DFT results

Within Stillinger-Weber (force field), wurtzite CdSe (uniaxial [11$\bar{2}$0] strain of +3%, laterally clamped) is found to have a minimum optical phonon frequency ω$_{min}$ at the Γ point (imaginary modes negative) of 72.54 cm^-1.
rocksalt LaAs (space group Fm$\bar{3}$m) (-3% isotropic strain within the (001) plane) was studied in GGA-PBEsol, where its minimum optical phonon frequency ω$_{min}$ at the Γ point (imaginary modes negative) equals 101.1 cm^-1.
AgCd2CCl (space group P4/mmm) was studied in MACE-MPA-0 (machine-learned potential), where its minimum optical phonon frequency ω$_{min}$ at the Γ point (imaginary modes negative) equals 22.11 cm^-1.
Within LDA, rock-salt TiN (space group Fm-3m) (-0.75% uniaxial strain along [110]) is found to have a minimum optical phonon frequency ω$_{min}$ at the Γ point (imaginary modes negative) of 551.0 cm^-1.